W$_{2}$Co$_{3}$Ag$_{3}$ intermetallic (Amm2)
functional: DFT-r2SCAN
lattice constant a: 4.311 Å
lattice constant b: 5.344 Å
lattice constant c: 10.04 Å
density: 12.46 g/cm³
mean distance to the nearest neighbour: 2.466 Å
shortest distance from Co to its first shell of neighbours: 2.284 Å

MnRhCoAl (F-43m)
functional: DFT-PBEsol
density of states within about 0.2 eV of the Fermi level: 0.477 states/eV per atom
mean Fermi velocity: 1.736 10⁵ m/s
spin polarisation near the Fermi level: 85.15 %
shear modulus (Hill average): 105.2 GPa
Young's modulus (Hill average): 270.6 GPa
elastic constant C11: 302.1 GPa